DFT results

orthorhombic ZrSi2 in Cmcm, Zr_i defect; r²SCAN (remark: not checked against measurements; a lower path may exist); activation volume for migration along the a axis: -0.7 Å3; Vineyard attempt frequency along a: 18 THz; absolute value of the saddle-point imaginary phonon frequency for diffusion along a: 2.0 THz
monoclinic ZrO2 in P21/c, interstitial F next to interstitial H, in its lowest form at each charge; HSE06 (remark: the pair may not be bound; it may have changed its form; not checked against measurements); thermodynamic transition level ε(0/-2) relative to the valence band maximum under -2% biaxial strain in the (001) plane: 4.519 eV
OCH3-functionalized (101) face of α-cristobalite SiO2 (4.9 groups/nm²), band of the antisymmetric deformation of CH3 bonded to O (mixed with the umbrella of CH3 bonded to O; 16 modes per cell), computational cell 1.6 nm² in area; rev-vdW-DF2 (remark: not checked against measurements); IR intensity per cell with the field normal to the surface: 29 km/mol
wurtzite-structure ZnO containing 4.17 at.% sodium and 4.17 at.% gallium relative to total cations, stress-free, Zn44Na2Ga2O48 SQS supercell, one configuration; PBEsol (remark: not checked against measurements); longitudinal wave velocity along the c axis at constant electric displacement: 6.28 km s⁻¹